DFT results

hydroxyl-terminated alpha-Al$_{2}$O$_{3}$(1$\bar{1}$02) with 4.1 terminal and 4.1 bridging OH groups per square nanometer, F atom (bonded to Al of the surface; accepting 2 H bonds from O) of reacted HF (split into F (on Al) and H (on O)), at a coverage of 0.82/nm² by HSE06 ΔSCF on r2SCAN+rVV10 geometries (remark: its lab check passed, but had no case like this; other products may be lower) => BE(F 1s) relative to E$_{vac}$ of the surface prior to adsorption (single-line experimental calibration) 689.78 eV
Pb2ZrTiO6 (space group R3m), interstitial Pd by r2SCAN with HSE06 band edges (remark: a lower state may be missing; less sure for a partly filled d or f shell; the host's gap is unsure) => transition level ε(4+/2+) measured from the VBM 0.95 eV, transition level ε(4+/2+) measured down from the CBM 2.93 eV
Zr_Mo defect 4.6 Å beneath the Si-terminated hexagonal MoSi$_{2}$(10$\bar{1}$1) surface by rev-vdW-DF2 (remark: this method missed its lab check on pure metals) => formation energy of substitutional Zr on the Mo site (referenced to the elemental solids) 0.10 eV
diamond(111), with one H on each top C atom, after adsorbing 2.3 O per nm², removal of one surface atom as C(g), 0.88 nm² cell by rev-vdW-DF2//r2SCAN+rVV10 (remark: not checked against measurements; an upper bound) => energy required for removal at the least strongly held site found, any ligands being taken from the surface 12.04 eV
fifth transition state in the aqueous cleavage of the Ti-O bond of TiF3-OSi(OH)3 (a cluster model of a silicate of Ti) by H2O2 (keeping its O-O bond), 3 further explicit waters, etchant at 1 mol/L, a path on which the metal first binds the new group; at this point: Ti-O breaks by ωB97M-V/SMD//B3LYP-D4 => WBI(Ti–O_leaving) 0.08, IAO charge on the central Ti atom 1.53 e, intrinsic atomic orbital (IAO) charge of the departing oxygen -0.88 e
α-cristobalite SiO2(101) with 4.9 single silanols per nm², then modified (added HCl: 0.6 per nm²), recoil ejection of SiCl from the surface, kick along the outward normal to the group SiCl as a whole, which has 3 Si-O bonds to the surface and whose Si lies 3.51 Å below the highest atom, 1.63 nm² cell at 0 K, one trajectory after a recoil of 41.5 eV by r2SCAN molecular dynamics => peak restoring force F$_{max}$ on SiCl 11.57 eV/Å, height gain of the SiCl at peak restoring force 0.960 Å, SiCl desorption angle, measured from the normal as it comes clear 8 deg, lateral kinetic energy of SiCl as it clears the surface 0.30 eV, kinetic part of the SiCl rovibrational energy at escape 0.22 eV, kinetic energy in the slab upon escape of the SiCl species 0.97 eV
non-crystalline In–Ga–Zn oxide with [In]:[Ga]:[Zn] = 1:1:2, O atom (bonded to 2 In and 1 Zn; 2.88 Å from the defect) at two interstitial H from a split H2 (charge 0; as one H on metal and a hydroxyl; the metals nearest to either H are Zn at 1.6 Å, Zn at 2.5 Å, In at 2.6 Å, In at 2.6 Å and In at 2.8 Å) by LAK on r2SCAN geometries (remark: such values missed their lab check; a learned potential made the glass) => ¹⁷O QCC (C_Q) 5.75 MHz
atomic Co adsorbed on Co/Si-terminated CoSi(100) precovered with 12.8 Si per nm², simulation cell of 1.17 nm² in the surface plane by r2SCAN+rVV10//rev-vdW-DF2 (remark: the same calculation in rev-vdW-DF2 missed its lab check on clean surfaces; the surface itself rearranges; the slab's lower magnetic state isn't used) => formation energy relative to Co(s) -0.11 eV